{"formula": "SrCdSn2P4", "sg": "I-4", "xc": "PET-OMat-S (machine-learned potential)", "elastic stiffness c44 [GPa]": 17.64, "Poisson's ratio (Hill)": 0.384, "longitudinal wave velocity of the polycrystalline aggregate [km/s]": 3.726, "aggregate shear-wave velocity VS [km/s]": 1.616, "θD from elastic constants [K]": 177.1}
{"formula": "HfV2C2", "sg": "R-3m, rhombohedral", "xc": "GGA-PBEsol", "elastic stiffness c33 [GPa]": 425.3, "elastic stiffness c44 [GPa]": 82.24, "intraband plasma frequency ωp (isotropic average) [eV]": 3.028, "in-plane Drude plasma frequency [eV]": 3.150, "c-axis Drude plasma frequency [eV]": 2.768, "⟨ρλ⟩ (orientational average) [10⁻¹⁶ Ω m²]": 19.02}
{"formula": "LaScS2", "sg": "R-3m", "xc": "HISS", "volume per atom [A^3/atom]": 21.0}
{"formula": "Ta2Al", "sg": "Fmmm, orthorhombic", "case": "on the lattice of Mo2Al", "xc": "HSE", "computed electronic band gap [eV]": 0.00, "experimental value": "unstrained Ta2Al (P42/mnm): band gap = 0 eV (metallic, no gap)"}